compound & space group & system & functional & lowest direct r2SCAN+G0W0 bandgap [eV] & offset of the smallest direct gap above the band gap in G0W0 starting from r2SCAN [eV] & expt. \\
\hline
ordered SnTe$_{0.5}$Se$_{1.5}$ & P-3m1 & start: r²SCAN & G0W0@r2SCAN & 0.86 & 0.09 & - \\
NaPd2S3 & P63mc & start: r²SCAN & G0W0@r2SCAN & 1.79 & 0.08 & - \\
zinc(II) bromide & I-42d & - & G0W0@r2SCAN & 5.76 & 0.00 & - \\
hexagonal GST225 & P-3m1 & start: r²SCAN & G0W0@r2SCAN & 0.63 & 0.02 & optical gap 0.5 eV (hexagonal) \\
KSbP$_2$Se$_6$ & P2$_1$ & start: r²SCAN & G0W0@r2SCAN & 2.97 & 0.02 & - \\
BeLi$_2$SiTe$_4$ & I-4 & start: r²SCAN & G0W0@r2SCAN & 3.21 & 0.47 & - \\
Ac$_2$Ge$_3$O$_9$ & I23 & - & G0W0@r2SCAN & 3.82 & 0.03 & - \\